When Er5Tl3 (space group P63/mcm) is calculated with r²SCAN, the number of electrons in occupied 5d states per Er atom is 1.9, the erbium 5d band centre (filled states only, Fermi level at zero) is -1.41 eV, the number of electrons in occupied 6s states per Tl atom is 1.3, the thallium 6s band centre (filled states only, Fermi level at zero) is -6.80 eV, the number of electrons in occupied 6p states per Tl atom is 2.6 and the thallium 6p band centre (filled states only, Fermi level at zero) is -1.45 eV.
We ran r²SCAN on Ba2SrCa9 (space group P4/mmm, tetragonal) and found that its number of electrons in occupied 5p states per Ba atom is 6.0 and its barium 5p band centre (filled states only, Fermi level at zero) is -14.35 eV.
We ran r²SCAN on Y5Mg4Ru4 (space group I4/m) and found that its number of electrons in occupied 4d states per Y atom is 2.1, its yttrium 4d band centre (filled states only, Fermi level at zero) is -1.88 eV, its number of electrons in occupied 4d states per Ru atom is 7.8 and its ruthenium 4d band centre (filled states only, Fermi level at zero) is -1.62 eV.
When ordered ScSe0.75S0.25 (space group Cmmm, orthorhombic) is calculated with r²SCAN, the number of electrons in occupied 3d states per Sc atom is 2.0, the scandium 3d band centre (filled states only, Fermi level at zero) is -3.28 eV, the number of electrons in occupied 4p states per Se atom is 4.8, the selenium 4p band centre (filled states only, Fermi level at zero) is -5.05 eV, the number of electrons in occupied 3p states per S atom is 4.7 and the sulfur 3p band centre (filled states only, Fermi level at zero) is -5.92 eV.
We ran r²SCAN on KCo2As2 (space group I4/mmm, tetragonal) and found that its number of electrons in occupied 3p states per K atom is 6.0, its potassium 3p band centre (filled states only, Fermi level at zero) is -15.23 eV, its number of electrons in occupied 3d states per Co atom is 8.0, its cobalt 3d band centre (filled states only, Fermi level at zero) is -2.24 eV, its number of electrons in occupied 4s states per As atom is 1.7 and its arsenic 4s band centre (filled states only, Fermi level at zero) is -11.81 eV.
When V2CrNiIr2Al2 (space group P-4m2, tetragonal) is calculated with r²SCAN, the number of electrons in occupied 5d states per Ir atom is 8.0, the iridium 5d band centre (filled states only, Fermi level at zero) is -4.12 eV, the number of electrons in occupied 3p states per Al atom is 2.5 and the aluminum 3p band centre (filled states only, Fermi level at zero) is -4.28 eV.
When Ca2Pd3Ga4Al (space group P-4m2, tetragonal) is calculated with r²SCAN, the number of electrons in occupied 3p states per Al atom is 2.3 and the aluminum 3p band centre (filled states only, Fermi level at zero) is -3.50 eV.
We ran r²SCAN on defect chalcopyrite ZnGa2Se4 and found that its number of electrons in occupied 3d states per Zn atom is 10, its centroid of the occupied Zn 3d PDOS (E_VBM = 0) is -6.36 eV, its number of electrons in occupied 4s states per Ga atom is 1.0, its centroid of the occupied Ga 4s PDOS (E_VBM = 0) is -7.01 eV, its number of electrons in occupied 4p states per Ga atom is 1.7 and its number of electrons in occupied 4p states per Se atom is 4.6.
When Ca3CrTa3N8 (space group R-3m) is calculated with r²SCAN, the number of electrons in occupied 3d states per Cr atom is 4.4, the centroid of the occupied Cr 3d PDOS (E_VBM = 0) is -2.02 eV, the number of electrons in occupied 5d states per Ta atom is 2.7, the centroid of the occupied Ta 5d PDOS (E_VBM = 0) is -4.40 eV, the number of electrons in occupied 2p states per N atom is 4.3 and the centroid of the occupied N 2p PDOS (E_VBM = 0) is -3.35 eV.
We ran r2SCAN+rVV10 on ZnIn2Bi (space group P4/mmm) and found that its number of electrons in occupied 6s states per Bi atom is 1.9, its bismuth 6s band centre (filled states only, Fermi level at zero) is -10.65 eV, its number of electrons in occupied 6p states per Bi atom is 3.0 and its bismuth 6p band centre (filled states only, Fermi level at zero) is -2.89 eV.
When Au2InBi (space group Pmmn) is calculated with r²SCAN, the number of electrons in occupied 6s states per Bi atom is 1.9, the bismuth 6s band centre (filled states only, Fermi level at zero) is -10.98 eV, the number of electrons in occupied 6p states per Bi atom is 3.2 and the bismuth 6p band centre (filled states only, Fermi level at zero) is -3.11 eV.
We ran r²SCAN on Mn4Ni15In (space group P4/mmm, tetragonal) and found that its number of electrons in occupied 5p states per In atom is 2.6 and its indium 5p band centre (filled states only, Fermi level at zero) is -4.13 eV.
When Rb3La3PuO8 (space group R-3m, rhombohedral) is calculated with r2SCAN+U, the number of electrons in occupied 4p states per Rb atom is 5.9, the centroid of the occupied Rb 4p PDOS (E_VBM = 0) is -11.04 eV, the number of electrons in occupied 5d states per La atom is 1.2, the centroid of the occupied La 5d PDOS (E_VBM = 0) is -2.65 eV, the number of electrons in occupied 4f states per La atom is 0.2 and the centroid of the occupied La 4f PDOS (E_VBM = 0) is -1.79 eV.
When Ba3Ti20O40 (space group C2/m) is calculated with r2SCAN+U, the number of electrons in occupied 5p states per Ba atom is 5.9, the centroid of the occupied Ba 5p PDOS (E_VBM = 0) is -13.50 eV, the number of electrons in occupied 3d states per Ti atom is 1.9, the centroid of the occupied Ti 3d PDOS (E_VBM = 0) is -5.33 eV, the number of electrons in occupied 2p states per O atom is 5.0 and the centroid of the occupied O 2p PDOS (E_VBM = 0) is -5.00 eV.
When LaPdPt2Ga2 (space group Cmmm, orthorhombic) is calculated with r²SCAN, the number of electrons in occupied 5d states per La atom is 2.0, the lanthanum 5d band centre (filled states only, Fermi level at zero) is -3.13 eV, the number of electrons in occupied 4f states per La atom is 0.2, the lanthanum 4f band centre (filled states only, Fermi level at zero) is -2.39 eV, the number of electrons in occupied 4d states per Pd atom is 9.2 and the palladium 4d band centre (filled states only, Fermi level at zero) is -3.71 eV.
We ran r²SCAN on ScCo3C (space group Pm-3m) and found that its number of electrons in occupied 3d states per Sc atom is 1.9, its scandium 3d band centre (filled states only, Fermi level at zero) is -2.53 eV, its number of electrons in occupied 3d states per Co atom is 7.7, its cobalt 3d band centre (filled states only, Fermi level at zero) is -2.33 eV, its number of electrons in occupied 2p states per C atom is 3.6 and its carbon 2p band centre (filled states only, Fermi level at zero) is -5.45 eV.
We ran r²SCAN on La3Au4Al2 (space group C2/m, monoclinic) and found that its number of electrons in occupied 5d states per La atom is 2.2, its lanthanum 5d band centre (filled states only, Fermi level at zero) is -2.50 eV, its number of electrons in occupied 4f states per La atom is 0.2, its lanthanum 4f band centre (filled states only, Fermi level at zero) is -2.02 eV, its number of electrons in occupied 5d states per Au atom is 9.5 and its gold 5d band centre (filled states only, Fermi level at zero) is -5.08 eV.
When K2PuZrTe4 (space group P2/m, monoclinic) is calculated with r2SCAN+rVV10, the number of electrons in occupied 3p states per K atom is 6.0, the potassium 3p band centre (filled states only, Fermi level at zero) is -15.06 eV, the number of electrons in occupied 6d states per Pu atom is 2.1, the number of electrons in occupied 5f states per Pu atom is 5.5, the plutonium 5f band centre (filled states only, Fermi level at zero) is -0.97 eV and the number of electrons in occupied 4d states per Zr atom is 2.8.
We ran r²SCAN on Mn2ZnN (space group Cmcm) and found that its number of electrons in occupied 3d states per Mn atom is 5.5, its manganese 3d band centre (filled states only, Fermi level at zero) is -3.22 eV, its number of electrons in occupied 3d states per Zn atom is 10, its zinc 3d band centre (filled states only, Fermi level at zero) is -7.50 eV, its number of electrons in occupied 2p states per N atom is 4.4 and its nitrogen 2p band centre (filled states only, Fermi level at zero) is -5.72 eV.
We ran r²SCAN on Ga5O7(OH) (space group P63mc, hexagonal) and found that its number of electrons in occupied 4s states per Ga atom is 0.5, its centroid of the occupied Ga 4s PDOS (E_VBM = 0) is -5.75 eV, its number of electrons in occupied 4p states per Ga atom is 0.7, its centroid of the occupied Ga 4p PDOS (E_VBM = 0) is -3.59 eV, its number of electrons in occupied 2p states per O atom is 4.9 and its centroid of the occupied O 2p PDOS (E_VBM = 0) is -2.62 eV.
We ran r²SCAN on TlGaF4 (space group C2/c, monoclinic) and found that its number of electrons in occupied 6s states per Tl atom is 1.8, its centroid of the occupied Tl 6s PDOS (E_VBM = 0) is -1.54 eV, its number of electrons in occupied 6p states per Tl atom is 0.4, its centroid of the occupied Tl 6p PDOS (E_VBM = 0) is -2.85 eV, its number of electrons in occupied 4s states per Ga atom is 0.4 and its centroid of the occupied Ga 4s PDOS (E_VBM = 0) is -6.42 eV.
When C9H7BN10 (space group P-1) is calculated with r2SCAN+rVV10, the number of electrons in occupied 2p states per N atom is 3.2 and the centroid of the occupied N 2p PDOS (E_VBM = 0) is -4.66 eV.
When Ba6Sb2AsN (space group P21/c, monoclinic) is calculated with r2SCAN+rVV10, the number of electrons in occupied 4s states per As atom is 1.8, the centroid of the occupied As 4s PDOS (E_VBM = 0) is -8.71 eV, the number of electrons in occupied 4p states per As atom is 4.9, the centroid of the occupied As 4p PDOS (E_VBM = 0) is -0.80 eV, the number of electrons in occupied 2p states per N atom is 4.8 and the centroid of the occupied N 2p PDOS (E_VBM = 0) is -0.90 eV.
We ran r2SCAN+rVV10 on Cs2ThPo3 (space group C2/m, monoclinic) and found that its number of electrons in occupied 6p states per Po atom is 4.7 and its centroid of the occupied Po 6p PDOS (E_VBM = 0) is -0.99 eV.